Simulation summary

## ZrYAs in #129, (1 0 0) slab, thickness t = 6.1 Å
r2SCAN results
electronic density of states near the Fermi level (within about 0.2 eV): 1.008 states/eV per atom

## In2IrO6 in #136, (0 0 1) slab, thickness t = 14.7 Å
r2SCAN results
electronic density of states near the Fermi level (within about 0.2 eV): 0.200 states/eV per atom
spin polarisation near the Fermi level: 79.45 %
largest local magnetic moment (spin contribution): 1.221 Bohr magnetons

## InCuAu in #139
vdW-DF-cx results
electronic density of states near the Fermi level (within about 0.2 eV): 0.330 states/eV per atom

## O'3-NiNaO2, (1 0 0) slab, thickness t = 7.5 Å
PBEsol results
electronic density of states near the Fermi level (within about 0.2 eV): 0.344 states/eV per atom
spin polarisation near the Fermi level: -75.06 %
largest local magnetic moment (spin contribution): 0.636 Bohr magnetons

## Bi2Ti6P in #189, (10-10) slab, thickness t = 18.8 Å
r2SCAN results
electronic density of states near the Fermi level (within about 0.2 eV): 0.853 states/eV per atom

## Ta4Rh in I4/m, (110) surface, 15.1 Å film
MS1 results
electronic density of states near the Fermi level (within about 0.2 eV): 0.994 states/eV per atom

## Al2CuPd in #225
mTASK results
electronic density of states near the Fermi level (within about 0.2 eV): 0.180 states/eV per atom
⟨vF⟩: 13.35 10⁵ m/s

## AlPt8 in #139, (1 0 0) slab, thickness t = 16.5 Å
LDA results
electronic density of states near the Fermi level (within about 0.2 eV): 1.078 states/eV per atom

## W2TaTi in #216, (1 1 0) slab, thickness t = 11.2 Å
N12 results
electronic density of states near the Fermi level (within about 0.2 eV): 1.184 states/eV per atom

## NbTi, (110) thin film, thickness ≈ 10 Å, Al substituted for the outermost Nb
r2SCAN results
electronic density of states near the Fermi level (within about 0.2 eV): 1.138 states/eV per atom

## CaLa4N4 in I4/m, (001) surface, 7.9 Å film
HSE06 results
electronic density of states near the Fermi level (within about 0.2 eV): 0.290 states/eV per atom

## WB2 in #166
r2SCAN+SOC results
electronic density of states near the Fermi level (within about 0.2 eV): 0.290 states/eV per atom

## Ru4WTi3 in #166, (11-20) slab, thickness t = 6.5 Å
PBEsol results
electronic density of states near the Fermi level (within about 0.2 eV): 0.810 states/eV per atom

## LaMg5Sr4 in #123, (1 1 0) slab, thickness t = 8.6 Å
HSE12s results
electronic density of states near the Fermi level (within about 0.2 eV): 0.962 states/eV per atom

## Ag6Al in I4/mmm
HSE06 results
electronic density of states near the Fermi level (within about 0.2 eV): 0.241 states/eV per atom

## CaRh2GeP in I4mm, (100) surface, 8.0 Å film
MS0 results
electronic density of states near the Fermi level (within about 0.2 eV): 0.536 states/eV per atom

## La5Mg4Ca in #123, (1 1 0) slab, thickness t = 5.6 Å
PBEsol results
electronic density of states near the Fermi level (within about 0.2 eV): 1.252 states/eV per atom

## NiCaCN in #129, (1 0 0) slab, thickness t = 10.3 Å
LDA results
electronic density of states near the Fermi level (within about 0.2 eV): 0.425 states/eV per atom

## NiIr3 in #139
HISS+SOC results
electronic density of states near the Fermi level (within about 0.2 eV): 0.755 states/eV per atom
⟨vF⟩: 4.292 10⁵ m/s

## CoLaC in #14, (0 0 1) slab, thickness t = 11.1 Å
r2SCAN results
electronic density of states near the Fermi level (within about 0.2 eV): 0.647 states/eV per atom

## Cu3Pd in #139, (1 0 0) slab, thickness t = 9.2 Å
BLYP results
electronic density of states near the Fermi level (within about 0.2 eV): 0.275 states/eV per atom

## GaNiTi4N2 in #187, (11-20) slab, thickness t = 4.4 Å
HSE06 results
electronic density of states near the Fermi level (within about 0.2 eV): 0.353 states/eV per atom

## Rh3Cr, (100) thin film, thickness: approx. 8 Å
r2SCAN results
remark: doubtful
electronic density of states near the Fermi level (within about 0.2 eV): 1.308 states/eV per atom
spin polarisation near the Fermi level: 34.60 %
largest local magnetic moment (spin contribution): 3.546 Bohr magnetons

## TaAl6 in I4/mmm, (101) surface, 8.4 Å film
PBEsol results
electronic density of states near the Fermi level (within about 0.2 eV): 0.586 states/eV per atom

## Co2C in #58, (1 1 0) slab, thickness t = 12.2 Å
BEEF-vdW results
electronic density of states near the Fermi level (within about 0.2 eV): 0.955 states/eV per atom
spin polarisation near the Fermi level: -35.43 %
largest local magnetic moment (spin contribution): 1.090 Bohr magnetons

## Nb2CSe2 in R-3m, sheet, 2 layers
HSE06+D3(BJ) results
electronic density of states near the Fermi level (within about 0.2 eV): 0.192 states/eV per atom

## Fe7Ir in I4/mmm, (100) surface, 8.0 Å film
r2SCAN results
electronic density of states near the Fermi level (within about 0.2 eV): 0.725 states/eV per atom
largest local magnetic moment (spin contribution): 3.102 Bohr magnetons

## Zn5Pd in #189, (10-10) slab, thickness t = 4.1 Å
r2SCAN results
remark: doubtful
electronic density of states near the Fermi level (within about 0.2 eV): 0.552 states/eV per atom

## BaPd2GaSb in P4/nmm, (100) surface, 9.3 Å film
HSE06 results
electronic density of states near the Fermi level (within about 0.2 eV): 0.405 states/eV per atom

## Ru3CuAl2 in P-3m1, (11-20) surface, 4.2 Å film
HISS results
electronic density of states near the Fermi level (within about 0.2 eV): 0.649 states/eV per atom

## D019 Co3Mo, (0001) slab, thickness t = 4.0 Å
PBEsol results
electronic density of states near the Fermi level (within about 0.2 eV): 1.280 states/eV per atom
spin polarisation near the Fermi level: -53.53 %
largest local magnetic moment (spin contribution): 0.791 Bohr magnetons

## Ni6Pd2N, (111) thin film, ~8 Å thick, indexed on the ordered crystal's axes, outermost Ni replaced by V
LDA results
electronic density of states near the Fermi level (within about 0.2 eV): 1.244 states/eV per atom